DFT results

low-density amorphous InGaZnO4 (5.53 g/cm³), In atom (bonded to 6 O; to 5 O without the defect; 2.50 Å from the defect) at interstitial H (charge -1; as a hydroxyl; nearest metals In at 2.5 Å, In at 2.7 Å, Zn at 2.7 Å, In at 2.7 Å and In at 2.9 Å) / HSE06 on r2SCAN geometries (remark: such values missed their lab check, which had only other elements; a learned potential made the glass; metals trap two of the electrons, and in HSE06 such forms are almost never as stable as charge +1; includes a lasting rearrangement of the glass) / QCC C_Q for In-115: -172 MHz